When CrNb₃ (space group Fm-3m) is calculated with SOGGA, the V/N is 15.8 Å^3/atom.
Measurements on C (graphite, P63/mmc) find a vacancy formation energy of 7 eV (experimental estimate). We ran MACE-MPA-0 (machine-learned potential) on V_C× in C (space group Fd-3m) (54-atom host supercell, chemical potentials taken from the elemental phases) and found that its formation enthalpy is 4.51 eV.